First-principles data

According to DFT (r2SCAN), Cu2Mn3NbO8 (space group P63mc) has a highest spin magnetic moment among all atomic sites of 4.000 μB.
According to DFT (r2SCAN), magnesium manganese cobalt oxide (Mg6MnCoO8) (space group P4/mmm) has a highest spin magnetic moment among all atomic sites of 4.400 μB.
As measured, unstrained Mn3O4 (hausmannite, I41/amd) has an ordered moment of 3.25 μB (for Mn, 4.7 K, octahedral B' site). At the optB88-vdW level, Mn3O4 (space group Fdd2) (-2.4% uniaxial strain along [001]) shows a highest spin magnetic moment among all atomic sites of 4.161 μB.
At the DFT (PBE) level, the Sr-Ca-Cr-Bi compound SrCa2CrBi3 (space group Cmce) shows a highest spin magnetic moment among all atomic sites of 3.270 μB.
According to DFT (LDA), magnesium manganese telluride (MgMnTe2) (space group P-4m2) (+2.4% uniaxial strain along [001], other dimensions held) has a highest spin magnetic moment among all atomic sites of 4.012 μB.
According to DFT (r2SCAN), Cs2RbNi2F9 (space group P63/mmc) has a highest spin magnetic moment among all atomic sites of 1.010 μB.
At the hybrid DFT (HSE06) level, a two-dimensional (2D) nanosheet of cadmium cobalt bromide (CdCoBr4) shows a highest spin magnetic moment among all atomic sites of 2.695 μB.
According to DFT (LDA), calcium manganese sulfide (CaMnS3) (space group P63mc) has a highest spin magnetic moment among all atomic sites of 2.632 μB.